r2SCAN meta-GGA predicts that the strontium gallium silicide SrGaSi (Pmmm, #47) has a plasma frequency of 3.79 eV, a rms Fermi velocity of 6.30 ×10⁵ m/s, a resistivity times mean free path of 22.3 ×10⁻¹⁶ Ω m², a lowest plasma frequency of 2.81 eV, a highest plasma frequency of 4.25 eV and a resistivity times mean free path along best axis of 17.4 ×10⁻¹⁶ Ω m².
r2SCAN+SOC predicts that the francium magnesium hydride Fr2Mg3H8 (C2/m, #12) has a valence spin splitting of 0.00 meV, a valence spin splitting coefficient α of 0.00 eV Å, a conduction spin splitting of 0.00 meV and a conduction spin splitting coefficient α of 0.00 eV Å.